RPBE//rev-vdW-DF2 predicts that Al(acac) adsorbed on Ru(0001) (acac: acetylacetonate) (remark: the same calculation in rev-vdW-DF2 missed its lab check) has a ΔE_form (ref. Al(s), CH4(g), H2O(g), H2(g)) of 4.87 eV.
HISS predicts that V_O near the a-Al2O3/a-InGaZnO4 interface (2.0 Å into the amorphous Al2O3 from interface 1, at a site bonded to 2 Al + 1 In, Fermi level at the VBM of amorphous InGaZnO4, against O2 molecules) (remark: one site in one model; not checked against measurements) has a defect formation energy in charge state +1 of 2.25 eV and a defect formation energy in charge state 0 of 5.17 eV.
rev-vdW-DF2 gives atomic H on Si-precovered Rh(111) (9.9 Si/nm²) (1.01 nm² cell) (remark: this method missed its lab check on clean surfaces) a formation energy E_f with respect to gaseous H2 of -0.48 eV and an adsorption energy difference from the bare surface (positive if weaker) of 0.04 eV.
DD-PBE0 predicts that a single F-for-O substitution in an amorphous InGaZnO4 model obtained by cooling at 270 K ps⁻¹ (at an O site originally bonded to Ga at 1.83 Å, Zn at 2.02 Å, In at 2.14 Å, In at 2.21 Å, Fermi level at the conduction band minimum, against ½F2 and ½O2) (remark: a learned potential made the glass; not checked against measurements; one site in one model) has a formation energy in charge state +1 of 0.29 eV.
r²SCAN+rVV10//rev-vdW-DF2 predicts that Mo(111) with adsorbed CHC(C)O (remark: the same calculation in rev-vdW-DF2 missed its lab check) has a ΔEf (vs. CH4(g), H2O(g), H2(g)) of 2.53 eV.
RPBE//rev-vdW-DF2 predicts that atomic C adsorbed on Si-terminated hexagonal MoSi2(10-11) (remark: the same calculation in rev-vdW-DF2 missed its lab check) has an E_f (vs. CH4(g), H2(g)) of 1.94 eV.
rev-vdW-DF2 gives Ir(111) with adsorbed CH3N(CH2)CH3 (remark: this method missed its lab check) a ΔEf (vs. CH4(g), NH3(g), H2(g)) of 1.41 eV.